Simulation summary

We ran r2SCAN+rVV10 on K$_{2}$BaSnTe$_{4}$ (space group I-42m, #121) and found that its ρ is 4.77 g/cm³, its energy relative to the most stable decomposition products is 2 meV per atom and its atomisation energy per atom is 3.35 eV per atom. Experiment gives K2BaSnTe4 (cubic) a density of 4.745 g/cm³ (single crystal, calculated from X-ray cell).
We ran r2SCAN+rVV10 on GaTeF7 (space group P1) and found that its ρ is 4.69 g/cm³ and its atomisation energy per atom is 3.76 eV per atom.
We ran DFT-r2SCAN on Na$_{2}$TlIn (space group F-43m, #216) and found that its ρ is 5.98 g/cm³, its energy relative to the most stable decomposition products is 6 meV per atom, its atomisation energy per atom is 1.86 eV per atom and its N(E$_{F}$) is 0.20 per eV per atom.
We ran r2SCAN+rVV10 on RbAgHgTe2 (space group I-4m2) and found that its ρ is 6.83 g/cm³, its energy relative to the most stable decomposition products is 21 meV per atom and its atomisation energy per atom is 2.47 eV per atom.
When Ti2Ni (space group I4/mmm) is calculated with DFT-r2SCAN, the ρ is 5.92 g/cm³, the energy relative to the most stable decomposition products is -14 meV per atom, the atomisation energy per atom is 4.95 eV per atom and the N(E$_{F}$) is 0.67 per eV per atom.
We ran DFT-r2SCAN on U$_{2}$ON (space group Fm-3m, #225) (treated as non-magnetic) and found that its ρ is 15.79 g/cm³, its atomisation energy per atom is 5.60 eV per atom and its N(E$_{F}$) is 3.449 per eV per atom.
When SrGeP$_{2}$ (space group Pna2$_{1}$, #33) is calculated with r2SCAN+rVV10, the ρ is 3.72 g/cm³, the energy relative to the most stable decomposition products is 93 meV per atom and the atomisation energy per atom is 3.93 eV per atom.
We ran r2SCAN+rVV10 on CsKSe (space group Pnma) and found that its ρ is 3.70 g/cm³ and its atomisation energy per atom is 2.81 eV per atom.
When Co$_{2}$PtS$_{3}$ (space group P6$_{3}$/mcm, #193) is calculated with r2SCAN+rVV10, the ρ is 7.90 g/cm³, the energy relative to the most stable decomposition products is 267 meV per atom, the atomisation energy per atom is 4.46 eV per atom and the N(E$_{F}$) is 0.50 per eV per atom.
When K2FeCl5 (space group C2/c) is calculated with r2SCAN+rVV10, the ρ is 2.42 g/cm³, the energy relative to the most stable decomposition products is 78 meV per atom and the atomisation energy per atom is 3.35 eV per atom.
When LiB (space group Pn-3m, #224) is calculated with DFT-r2SCAN, the ρ is 1.53 g/cm³, the energy relative to the most stable decomposition products is 211 meV per atom and the atomisation energy per atom is 3.91 eV per atom.
When Ni2BeSi (space group P21) is calculated with DFT-PBEsol, the ρ is 6.43 g/cm³ and the N(E$_{F}$) is 0.26 per eV per atom.
When NaB$_{2}$F$_{7}$ (space group R-3, #148) is calculated with DFT-r2SCAN, the ρ is 1.93 g/cm³, the energy relative to the most stable decomposition products is 16 meV per atom and the atomisation energy per atom is 5.05 eV per atom.
When SrCaSn (space group F-43m, #216) is calculated with DFT-r2SCAN, the ρ is 3.47 g/cm³, the energy relative to the most stable decomposition products is 74 meV per atom and the atomisation energy per atom is 3.11 eV per atom.
We ran DFT-r2SCAN on Gd$_{3}$GaC$_{3}$ (space group Pmma, #51) and found that its ρ is 7.47 g/cm³, its energy relative to the most stable decomposition products is -7 meV per atom, its atomisation energy per atom is 5.86 eV per atom and its N(E$_{F}$) is 0.34 per eV per atom.
We ran optB86b-vdW on Sn$_{3}$Br$_{2}$Cl$_{4}$ (space group Amm2, #38) and found that its ρ is 4.40 g/cm³ and its energy relative to the most stable decomposition products is 34 meV per atom.
We ran r2SCAN+U+rVV10 on CsMn$_{3}$O$_{6}$ (space group C2/m, #12) and found that its ρ is 4.29 g/cm³.
We ran r2SCAN+rVV10 on Rb$_{2}$AgFeCl$_{6}$ (space group Fm-3m, #225) and found that its ρ is 3.57 g/cm³, its energy relative to the most stable decomposition products is -25 meV per atom and its atomisation energy per atom is 3.35 eV per atom.
When Ca7Gd2O10 (space group R-3m) is calculated with DFT-r2SCAN, the ρ is 4.67 g/cm³, the energy relative to the most stable decomposition products is 50 meV per atom and the atomisation energy per atom is 5.99 eV per atom.
We ran PBE+U on Co$_{2}$As$_{2}$O$_{7}$ (space group P-31m, #162) and found that its ρ is 4.08 g/cm³.
We ran r2SCAN+U+rVV10 on rock salt MnO and found that its ρ is 5.43 g/cm³ and its energy relative to the most stable decomposition products is -107 meV per atom. In experiments on it, the density is 5.36 g/cm³ (manganosite, specific gravity of mineral).
When Cu$_{3}$Rh$_{4}$O$_{8}$ (space group R-3m, #166) is calculated with DFT-r2SCAN, the ρ is 6.48 g/cm³, the energy relative to the most stable decomposition products is 56 meV per atom, the atomisation energy per atom is 4.52 eV per atom and the N(E$_{F}$) is 0.11 per eV per atom.
We ran r2SCAN+U+rVV10 on RbMnTiO4 (space group P21/m) and found that its ρ is 4.37 g/cm³ and its energy relative to the most stable decomposition products is 6 meV per atom.
When NaNiN (space group P4$_{2}$/mmc, #131) is calculated with r2SCAN+rVV10, the ρ is 3.78 g/cm³, the energy relative to the most stable decomposition products is 142 meV per atom, the atomisation energy per atom is 3.63 eV per atom and the N(E$_{F}$) is 0.38 per eV per atom.
We ran r2SCAN+rVV10 on CrP$_{2}$ (space group Pnnm, #58) (treated as non-magnetic) and found that its ρ is 4.56 g/cm³, its atomisation energy per atom is 3.77 eV per atom and its N(E$_{F}$) is 0.855 per eV per atom.
We ran DFT-r2SCAN on Nb$_{5}$MoN$_{3}$ (space group Cm, #8) and found that its ρ is 8.39 g/cm³, its energy relative to the most stable decomposition products is 70 meV per atom, its atomisation energy per atom is 6.73 eV per atom and its N(E$_{F}$) is 0.49 per eV per atom.
We ran DFT-r2SCAN on NbMnAs (space group P4/nmm, #129) and found that its ρ is 8.31 g/cm³, its atomisation energy per atom is 4.65 eV per atom and its N(E$_{F}$) is 0.535 per eV per atom.
We ran r2SCAN+rVV10 on Ca2FeIrO6 (space group P21/c) and found that its ρ is 6.29 g/cm³, its energy relative to the most stable decomposition products is 6 meV per atom and its atomisation energy per atom is 5.55 eV per atom.
We ran r2SCAN+rVV10 on ordered Hg$_{0.5}$Cd$_{0.5}$Te (space group R3m, #160) and found that its ρ is 6.80 g/cm³, its energy relative to the most stable decomposition products is 4 meV per atom and its atomisation energy per atom is 2.10 eV per atom.
We ran r2SCAN+rVV10 on LaCdAs$_{2}$ (space group P2$_{1}$/m, #11) and found that its ρ is 6.96 g/cm³, its energy relative to the most stable decomposition products is 114 meV per atom, its atomisation energy per atom is 3.82 eV per atom and its N(E$_{F}$) is 0.41 per eV per atom.
We ran DFT-PBE on Hf$_{2}$Ru$_{3}$RhSi$_{2}$ (space group Pn-3m, #224) and found that its ρ is 11.39 g/cm³, its energy relative to the most stable decomposition products is 60 meV per atom, its atomisation energy per atom is 6.73 eV per atom and its N(E$_{F}$) is 0.55 per eV per atom.
When LaAuSn (space group P63mc) is calculated with DFT-r2SCAN, the ρ is 9.53 g/cm³, the atomisation energy per atom is 4.49 eV per atom and the N(E$_{F}$) is 0.11 per eV per atom.